With r2SCAN+U with the gap of HSE06, with independent particles, we obtain for double perovskite strontium nickel molybdate (I4/m) a film's extinction coefficient k at 248 nm of 1.60 and a film's refractive index n at 248 nm of 2.75.